Simulation summary

We ran HSE on Sr2YBiO2Te3 in #8 and found that its calculated energy gap is 2.4 eV.
We ran PET-OMat-S (machine-learned potential) on MgCuSTe in #123 and found that its mean atomic volume is 20 Å³ per atom.
We ran GGA-PBEsol on lithium hydrogen selenide (LiHSe) in #26 (remark: without LO-TO splitting) and found that its highest phonon wavenumber at q = 0 (without LO–TO splitting) is 2311 cm-1.
We ran GW (G0W0 from r2SCAN) on CsGeSbBr6 in #149 and found that its calculated energy gap is 4.3 eV.
We ran GGA-PBEsol on the calcium magnesium copper arsenide Ca3Mg2Cu2As4 in #164 and found that its absorption edge at α = 10 μm⁻¹ is 1.835 eV, its reflectance (589 nm) is 47.59 %, its refractive index at 589 nm is 5.028, its extinction coefficient κ (λ = 589 nm) is 1.427, its refractive index at 193 nm is 1.185 and its extinction coefficient κ (λ = 193 nm) is 2.204.
When the rubidium copper rhodium fluoride Rb2CuRhF6 in #225 is calculated with GGA-PBEsol, the me* is 1.21 m_e.
We ran r²SCAN on V6NO in R-3 and found that its crystallographic density Dx is 6.175 g/cm^3, its mean nearest-neighbor separation is 1.963 angstrom, its unit-cell parameter a is 4.786 angstrom, its c is 13.65 angstrom and its ⟨dNN⟩ (V site, 2-fold coordination) is 1.973 angstrom.
We ran optB86b-vdW on Mg2TiPN4 in Fmm2 and found that its total magnetic moment per atom is 0.0 μB per atom.